Na2H6N4C4O5F [Cm], middle pair by PBEsol (remark: doubtful: the reference from which the result counts may be unsound) -> binding energy Eb of the defect pair (negative for attraction) -0.754 eV
Cu2ZnSiS3Te [Cm], (010) surface, 3.8 Å film by LDA (remark: doubtful: it includes the strain energy of another functional's geometry) -> E_surf 0.70 J m-2
pentatantalum trisilicide [Fmmm], Cr_Si (9-fold site), 1 in 12 by r2SCAN -> cell parameter a 9.236 angstrom, cell length b 9.220 angstrom, unit-cell parameter c 11.93 angstrom, ⟨d⟩ from the doped site to its 9 NNs 2.596 angstrom, per-atom volume change ΔV/V0 0.544 %
plutonium(III) oxysulfide [P-3m1], neutral V_Pu, 30-atom cell by PBEsol -> total spin magnetic moment of the cell 52 Bohr magnetons, largest local magnetic moment (spin contribution) 4.147 Bohr magnetons
Mg5LaY2 [I4/mmm], (100) surface, 10.6 Å film by PET-OMAD-S (machine-learned potential) -> E_surf 0.79 J m-2
Fr2WOCl5 [I4mm], (100) surface, 14.3 Å film by HISS (remark: doubtful: it includes the strain energy of another functional's geometry) -> E_surf 0.08 J m-2
NiAs-type IrSn [P63/mmc], Bi replacing Ir, 16.7% Bi doping by OFR2 -> density of states N(E) averaged over approximately EF ± 0.4 eV 0.508 states/eV per atom
palladium(II) sulfide [P4_2/mmc], (101) surface, 15.1 Å film by r²SCAN+rVV10 -> E_surf 0.92 J m-2
Rb2CaZn2Se2S2 [Cm] by LDA -> mean atomic volume 24.8 Å³ per atom
BaZnOS [P3m1], (11-20) surface, 4.0 Å film by PET-OMAD-S+D3(BJ) (machine-learned potential) -> E_surf 0.72 J m-2
ScAg2Zn [P4mm], (110) surface, 9.4 Å film by LDA -> E_vac − EF 3.82 eV
Sc3ZnGa2 [P4/mmm], Hg_Ga, 1 in 8 by r²SCAN+SOC -> density of states N(E) averaged over approximately EF ± 0.4 eV 0.560 states/eV per atom